r2SCAN gives ZnCu6Pd [P4/mmm] a density of 9.447 g/cm³, a mean distance to the nearest neighbour of 2.561 Å, a lattice constant a of 5.194 Å, a lattice constant c of 3.603 Å and a mean distance from the Pd site to its 12 nearest neighbours of 2.596 Å.